First-principles data

We ran LAK on r²SCAN geometries on a Zn atom (bonded to 4 O; to 5 O without the defect; 2.21 Å from the defect) at interstitial H (charge -1; as a hydroxyl; nearest metals Zn at 2.2 Å, Zn at 2.3 Å, In at 2.5 Å, In at 2.6 Å and In at 2.7 Å) in a-InGaZnO4 model prepared by cooling at 270 K/ps (remark: such values missed their lab check; a learned potential made the glass; metals trap two of the electrons, and in HSE06 such forms are almost never as stable as charge +1; includes a lasting rearrangement of the glass) and found that its zinc-67 quadrupolar coupling C_Q is -21.7 MHz.